DFT results

| formula | symmetry | method | theoretical band gap [eV] |
|---|---|---|---|
| Sc₂SrTe₄ | Pnma, orthorhombic | r2SCAN+rVV10 | 0.69 |
| MgSe₃Zn₂ | Cmc2₁, orthorhombic | HSE06 | 2.82 |
| Sn₂Ti | Fddd, orthorhombic | r²SCAN | 0.00 |
| HfOTi₂ | Cmmm, orthorhombic | r²SCAN | 0.00 |